{"compound": "SiMe3(NMe2) adsorbed on hydroxylated tetragonal SrTiO3(001), SrO-ended, with 3.3 OH that bridge two Sr and 3.3 lattice OH per nm²", "system": "coverage 0.83 per nm², intact", "method": "r2SCAN+rVV10", "remark": "the real surface's reconstruction is left out; the surface is metastable, as it has a lower form; a bond of the surface opens", "shortest N-Sr bond length between adsorbate and surface [Å]": 2.85, "largest Δr(Si–N) upon adsorption [Å]": 0.039, "largest Δr(C–N) upon adsorption [Å]": 0.023}